DFT results

We ran r2SCAN+rVV10 on the (100) surface of TiMoSi2 (space group Pmn21) (7.9 Å film) and found that its work function Φ is 4.40 eV. We ran DFT (PBEsol) on the (010) ScVSi2 surface (space group No. 26) (slab thickness = 15.1 Å) and found that its work function Φ is 3.60 eV. We ran DFT (PBEsol) on the (0001) Pt2Ga3 surface (space group No. 164) (slab thickness = 15.7 Å) and found that its surface energy per unit area is 1.27 J m⁻². When PtNiAlAs (space group No. 31) is calculated with PET-OMat-S (machine-learned potential), the lowest zone-center optical phonon frequency (negative if imaginary) is 62.66 cm⁻¹. We ran PW91 on ordered PdSi0.5Ge0.5 (space group No. 4) (remark: doubtful: it includes the strain energy of another functional's geometry) and found that its E_f is -0.33 eV/atom. We ran DFT (PBE) on boron replacing carbon (B(C)) in ZrNbCN (space group No. 160) (doped with 14.3% boron) and found that its electronic density of states near the Fermi level (within about 0.4 eV) is 0.317 states/eV per atom. When the (100) Sc2GaN3 surface (space group No. 36) (slab thickness = 16.1 Å) is calculated with DFT (PBEsol), the ionisation energy is 2.95 eV. When K2NiF4-type Sr2VO4 is calculated with DFT (r2SCAN), the electronic density of states near the Fermi level (within about 0.2 eV) is 0.299 states/eV per atom, the spin polarization ratio near the Fermi energy is 97.68 % and the highest spin magnetic moment among all atomic sites is 0.999 μ_B.